Computed values

Calculations on a vacancy of O at the 180° domain wall on (21-30) in wurtzite ZnO (an IDB* with a kink every 2½ cells, whose step moves those kinks, charge 0, one defect per 89 Å² of wall) with LDA on r²SCAN+rVV10 geometries (remark: not checked against measurements) yield an E$_{b}$ (wall step through the defect, easier direction) of 0.392 eV, a domain-wall step barrier through the defect, harder direction of 0.393 eV, a maximum cumulative energy rise as the domain wall passes the defect, easier direction of 0.633 eV, a highest overall energy barrier for domain-wall motion past the defect in the harder direction of 0.633 eV and an energy barrier for moving the defect-free domain wall over the same wall area of 0.524 eV.
With LDA, we obtain for layered hexagonal Al$_{0.75}$Sc$_{0.25}$N doped with 16.7 cat% Y, held flat (lattice-matched in plane to wurtzite (0001), biaxially strained by +3%, one SQS supercell (Al$_{28}$Sc$_{12}$Y$_{8}$N$_{48}$)) (remark: not checked against measurements) a relative energy with respect to the wurtzite film of 60.7 meV per formula unit.